| compound | space group | case | method | surface energy [J/m2] |
|---|---|---|---|---|
| Ni3InGa2 (10-11) | No. 191 | treated as non-magnetic | r2SCAN | 1.65 |
| AlTeI (010) | No. 62 | - | r²SCAN+rVV10 | 0.12 |
| AcTiGe3 (21-30) | No. 194 | - | r2SCAN | 1.19 |
| nickel orthotitanate (111) | No. 91 | - | r2SCAN | 1.32 |